At the rev-vdW-DF2 level, the reaction Hf(MeCp)(CH3)* → Hf(MeCp)* + CH3* on Hf/N-terminated HfN(100) shows a Hf-C distance in the transition state (breaking bond) of 3.88 Å, a magnitude of the transition state's imaginary frequency (rigid slab) of 95 cm-1, a net Bader charge on the adsorbate in the transition state of -0.34 e and a zero-point correction to the forward barrier of 0.02 eV.